Simulation summary

Rh$_3$Ni$_3$Ta$_2$ [Pmmm] by r2SCAN -> CIELAB lightness L* 83, a* coordinate in CIELAB color space -2, b* (CIELAB color) 1, chroma C* 2
Rb2NaZn2F7 [I4/mmm] by r2SCAN -> Bader partial charge averaged over Rb sites 0.90 e, Bader partial charge averaged over Na sites 0.93 e, Bader partial charge averaged over Zn sites 1.51 e, Bader partial charge averaged over F sites -0.82 e
1T-VSe2 [P-3m1] by r2SCAN+rVV10 -> reflectance trough wavelength 440 nm, reflectance at the dip 31 %
potassium tetrachlorostannate(II) [Cmmm] by r2SCAN+rVV10 shifted to the HSE06 gap -> energy at which direct absorption first reaches 1 per micrometre 4.12 eV, calculated energy difference ΔE (absorption onset minus band gap) 0.41 eV, energy at which direct absorption first reaches 10 per micrometre 4.83 eV, α$_{direct}$ at λ = 589 nm 0.00 per μm, ideal solar conversion efficiency of a 0.5 micron thick PV cell without phonon-assisted absorption 0.0 %
Y2MnSnO6 [R3] by r2SCAN+U -> mean Mn spin magnetic moment including the spin polarization it induces 5 μB
Ca3MgI2Br6 [C2/m] by r2SCAN+rVV10 -> size of the I NMR quadrupolar coupling C$_Q$ 254 MHz, highest-frequency I NQR line 68.9 MHz
ZnCo$_4$Nb [F$\bar{4}$3m] by r2SCAN -> ΔE$_f$ 0.0 eV per atom
Sr2NiSbO6 [I4/m] by r2SCAN+U -> elastic tensor component C$_{11}$ 259 GPa, elastic tensor component C$_{12}$ 81.2 GPa, elastic tensor component C$_{13}$ 104 GPa, elastic tensor component C$_{33}$ 191 GPa, elastic tensor component C$_{44}$ 62.6 GPa, elastic tensor component C$_{66}$ 96.1 GPa
ZrYGe$_4$ [Amm2] by r2SCAN -> intraband plasma frequency 3.98 eV, root-mean-square Fermi velocity 6.81 ×10⁵ m/s, bulk resistivity × electron mean free path 23.1 ×10⁻¹⁶ Ω m², lowest plasma frequency ω$_p$ 2.17 eV, plasma frequency along the direction where it is highest 4.74 eV, ρ$_{0λ}$ along the best axis 16.0 ×10⁻¹⁶ Ω m²
CaPrO$_4$B [Pnma] by r2SCAN shifted to the HSE06 gap (remark: 4f levels left out) -> energy at which direct absorption first reaches 1 per micrometre 5.90 eV, calculated energy difference ΔE (absorption onset minus band gap) 0.38 eV, energy at which direct absorption first reaches 10 per micrometre 7.05 eV, α$_{direct}$ at λ = 589 nm 0.00 per μm, ideal solar conversion efficiency of a 0.5 micron thick PV cell without phonon-assisted absorption 0.0 %
HgCeTlTe$_3$ [Cmcm] by r2SCAN+rVV10 -> absolute local spin moment on Ce including SOC 1.04 μB
BiAuCa$_2$ [Fm$\bar{3}$m] by r2SCAN+rVV10 -> ΔE$_f$ -0.9 eV per atom
AlPt$_4$Si$_3$ [Pm] by r2SCAN -> imaginary dielectric function ε$_2$ (interband only) at 3 eV 18, imaginary dielectric function ε$_2$ (interband only) at 5 eV 11
SnGe$_2$O$_4$ [P4$_2$/mbc] by r2SCAN -> occupation n_5s per Sn atom 0.6, DOS-weighted average of E − E$_{VBM}$ over occupied Sn 5s states -8.34 eV, occupation n_5p per Sn atom 0.9, DOS-weighted average of E − E$_{VBM}$ over occupied Sn 5p states -5.70 eV, occupation n_4s per Ge atom 1.6, DOS-weighted average of E − E$_{VBM}$ over occupied Ge 4s states -5.13 eV
Nb12Sn3Te [Pmmm], 119Sn Mössbauer spectrum by r2SCAN -> mean isomer shift δ with respect to CaSnO$_3$ or SnO$_2$ 1.39 mm/s
Al$_2$Nb$_3$TiC$_2$ [P3m1] by r2SCAN -> bulk modulus B$_0$ 176 GPa
ZrSn2 [P6222] by r2SCAN -> ε$_1$ at 633 nm 2.2, imaginary dielectric function ε$_2$(633 nm) 24
Ca2Rh4GaAs3 [P-4m2] by r2SCAN -> NN Rh–As separation 2.39 Å, NN Rh–Ga separation 2.48 Å, NN Ca–Rh separation 3.16 Å
IrRuFe$_{14}$ [Cmmm], recoil-free γ-ray resonance absorption by ruthenium-99 by r2SCAN -> δ$_{IS}$ (Ru, rel. to Ru metal) -0.09 mm/s, Ru quadrupole coupling constant 0.27 mm/s, Ru-site V$_{zz}$ 3.43 ×10²¹ V/m², asymmetry parameter η of the Ru EFG tensor 0.26
Y2Ni2Al [Cmmm] by r2SCAN -> Bader partial charge averaged over Y sites 1.55 e, Bader partial charge averaged over Ni sites -1.26 e, Bader partial charge averaged over Al sites -0.57 e
zirconium oxide [Pnma] by r2SCAN -> NN Zr–O separation 2.06 Å
In$_2$AgTi [P4/mmm] by r2SCAN -> ΔE$_f$ -0.1 eV per atom
Al$_2$Pd$_3$ [I4/mmm] by r2SCAN -> bulk modulus B$_0$ 169 GPa
Sr2BiRhO6 [C2/m] by r2SCAN -> bulk modulus B$_0$ 139 GPa
Sr$_4$Te$_3$S [P2/c] by r2SCAN+rVV10 -> elastic tensor component C$_{11}$ 72.3 GPa, elastic tensor component C$_{12}$ 19.9 GPa, elastic tensor component C$_{13}$ 27.6 GPa, elastic tensor component C$_{22}$ 71.8 GPa, elastic tensor component C$_{23}$ 27.5 GPa, elastic tensor component C$_{33}$ 64.2 GPa
HfZr2IrAu2In3 [Amm2] by r2SCAN -> occupation n_5d per Au atom 9.4, centroid of the occupied Au 5d PDOS (E$_F$ = 0) -5.38 eV, occupation n_5s per In atom 1.1, centroid of the occupied In 5s PDOS (E$_F$ = 0) -6.39 eV, occupation n_5p per In atom 2.5, centroid of the occupied In 5p PDOS (E$_F$ = 0) -3.14 eV
AlAu$_4$Ba$_2$Ge$_3$ [P$\bar{4}$m2] by r2SCAN -> CIELAB lightness L* 76, a* coordinate in CIELAB color space 0.00, b* (CIELAB color) 1, chroma C* 1
AlNiY$_2$Si [Imm2] by r2SCAN -> Al-site V$_{zz}$ -0.38 ×10²¹ V/m², asymmetry parameter η of the Al EFG tensor 0.61, size of the Al NMR quadrupolar coupling C$_Q$ 1.35 MHz, highest-frequency Al NQR line 0.381 MHz, Si-site V$_{zz}$ -3.05 ×10²¹ V/m², asymmetry parameter η of the Si EFG tensor 0.50
Pd$_4$MgCa$_2$Sb$_3$ [P$\bar{4}$m2] by r2SCAN -> D(E$_F$) 0.42 per eV per atom
hexagonal zirconium monophosphide [P6$_3$/mmc] by r2SCAN -> width of the hyperbolic frequency range 0.00 eV, ⟨ε$_2$^inter⟩ (800–2500 nm) 34
CdV2O(PO4)2 [Pnma] by r2SCAN+U -> conduction-band effective mass along b 2.1 m0
W$_4$NbSc [F$\bar{4}$3m] by r2SCAN -> elastic tensor component C$_{11}$ 332 GPa, elastic tensor component C$_{12}$ 171 GPa, elastic tensor component C$_{44}$ 110 GPa